cubic InP (100) on a cubic GaAs (100) substrate, lattice match 2 was studied in r²SCAN+rVV10, where its smallest cross-interface atomic separation equals 2.37 Å. Cmcm HfTe5(010) on P-1 Bi4O7(010) was studied in r²SCAN+rVV10, where its smallest cross-interface atomic separation equals 3.41 Å and its interface dipole Δ equals 0.264 eV. cubic RuAl (100) on a tetragonal Cu₂ZnSiTe₄ (001) substrate was studied in r²SCAN+rVV10, where its smallest cross-interface atomic separation equals 2.43 Å and its interface dipole Δ equals 0.245 eV. cubic Ac (111) on a trigonal BaMg₂P₂ (0001) substrate was studied in r²SCAN+rVV10, where its smallest cross-interface atomic separation equals 3.18 Å and its interface dipole Δ equals 0.423 eV.